First-principles data

With r2SCAN meta-GGA, we obtain for cubic MoV₄Zr (F4̄3m) a saturation magnetic polarisation Js of 0.035 T and a P(EF) of -7 %. Calculations on monoclinic CuSb₂Xe₂F₁₆ (P2₁/c) with r2SCAN+rVV10 yield a saturation magnetic polarisation Js of 0.034 T. With r2SCAN meta-GGA, we obtain for orthorhombic Cr₂Zr (Cmcm) a saturation magnetic polarisation Js of 0.021 T and a P(EF) of -1 %. Calculations on VNi2 (Cmcm) with r2SCAN meta-GGA yield a saturation magnetic polarisation Js of 0.37 T and a P(EF) of 27 %. Calculations on rhombohedral ScMnCe₂S₆ (R3) with r2SCAN meta-GGA yield a saturation magnetic polarisation Js of 0.30 T and a P(EF) of 100 %. Calculations on orthorhombic UB₄H₁₆ (Cmcm) with r2SCAN+rVV10 yield a saturation magnetic polarisation Js of 0.13 T. Calculations on monoclinic CeLaTl₂S₄ (P2/m) with r2SCAN+rVV10 yield a saturation magnetic polarisation Js of 0.051 T. With r2SCAN meta-GGA, we obtain for Ti3Cu4Si4 (Immm) a saturation magnetic polarisation Js of 0.10 T and a P(EF) of -1 %. Calculations on cubic Ti₄Fe₃CaO₁₂ (Im3̄) with r2SCAN+U yield a saturation magnetic polarisation Js of 0.67 T. Calculations on trigonal PdBaAsO₆ (P312) with r2SCAN meta-GGA yield a saturation magnetic polarisation Js of 0.090 T and a P(EF) of -94 %. Calculations on hexagonal TlCu(CO₃)(OH) (P6₃/m) with r2SCAN+rVV10 yield a saturation magnetic polarisation Js of 0.11 T. Calculations on monoclinic Pu₄LiO₁₂ (C2/m) with r2SCAN meta-GGA yield a saturation magnetic polarisation Js of 0.40 T and a P(EF) of 100 %. With r2SCAN meta-GGA, we obtain for monoclinic Ir₃NiCo₄ (C2/m) a saturation magnetic polarisation Js of 1.33 T and a P(EF) of -46 %. With r2SCAN+rVV10, we obtain for InNpSnCl6 (P-31c) a saturation magnetic polarisation Js of 0.16 T. Calculations on orthorhombic SnNi₅ (Cmmm) with r2SCAN meta-GGA yield a saturation magnetic polarisation Js of 0.34 T and a P(EF) of -61 %. Calculations on Sc5Al (Cm) with r2SCAN meta-GGA yield a saturation magnetic polarisation Js of 0.15 T and a P(EF) of -4 %. With r2SCAN+U, we obtain for triclinic V₃TiO₈ (P1) a saturation magnetic polarisation Js of 0.25 T. Calculations on Ca2MnAl2Si3O13 (P21/m) with r2SCAN+U yield a saturation magnetic polarisation Js of 0.15 T. With r2SCAN+U, we obtain for tetragonal FeBaF₆ (I4/mmm) a saturation magnetic polarisation Js of 0.27 T. Calculations on tetragonal RhCrO₄ (I4₁md) with r2SCAN+U yield a saturation magnetic polarisation Js of 0.19 T and a P(EF) of 99 %. Calculations on tetragonal Rh₅FeMg₄ (P4/mmm) with r2SCAN meta-GGA yield a saturation magnetic polarisation Js of 0.37 T and a P(EF) of 3 %. Calculations on hexagonal Fe₄LuB (P6/mmm) with r2SCAN meta-GGA yield a saturation magnetic polarisation Js of 1.28 T and a P(EF) of -6 %. When it is measured, the saturation moment per atom is 0.87 μB (CeCo4B type, 4.2 K). With r2SCAN meta-GGA, we obtain for orthorhombic MnV₁₂Si₃ (Pmmm) a saturation magnetic polarisation Js of 0.054 T and a P(EF) of -22 %. With r2SCAN+rVV10, we obtain for monoclinic ULaK₂S₄ (P2/m) a saturation magnetic polarisation Js of 0.16 T. With r2SCAN meta-GGA, we obtain for tetragonal PtMoV₂ (P4/mmm) a saturation magnetic polarisation Js of 0.36 T and a P(EF) of 61 %. With r2SCAN+rVV10, we obtain for cubic La₆CBi₂ (Fm3̄m) a saturation magnetic polarisation Js of 0.13 T. With r2SCAN meta-GGA, we obtain for monoclinic Cu₄RbF₈ (C2/m) a saturation magnetic polarisation Js of 0.15 T and a P(EF) of -100 %. Calculations on Mg2MoPt9 (P4/mmm) with r2SCAN meta-GGA yield a saturation magnetic polarisation Js of 0.020 T and a P(EF) of 7 %. Calculations on orthorhombic CoFeB (Pmma) with r2SCAN meta-GGA yield a saturation magnetic polarisation Js of 1.71 T and a P(EF) of -64 %. Calculations on monoclinic PaNiCsTe₃ (P2₁/m) with r2SCAN+rVV10 yield a saturation magnetic polarisation Js of 0.005 T and a P(EF) of 66 %. Calculations on rhombohedral NiS₂O₈ (R3) with r2SCAN+U yield a saturation magnetic polarisation Js of 0.21 T. Calculations on trigonal Np₂H₂I₃Cl (P3m1) with r2SCAN+rVV10 yield a saturation magnetic polarisation Js of 0.44 T.